Simulation summary

Mg2S4SeZn3 [Imm2]
functional: PBEsol
elastic Debye temperature: 318.2 K

InGa4As3Sb2 [R3m]
functional: PBEsol
elastic Debye temperature: 271.2 K

H2K2S [I4/mmm]
functional: PBEsol
elastic Debye temperature: 272.5 K

NbZn2 [P6/mmm]
functional: PBEsol
elastic Debye temperature: 462.6 K

Na3O4Re [I-42m]
functional: LDA
elastic Debye temperature: 300.0 K

AlIn3P2Sb2 [Pmm2]
functional: PET-OMat-S+D3(BJ) (machine-learned potential)
elastic Debye temperature: 243.5 K

AgHfSc2 [P4/mmm]
functional: PBEsol
elastic Debye temperature: 284.0 K

IrRh2V [Ama2]
functional: PBEsol
elastic Debye temperature: 486.7 K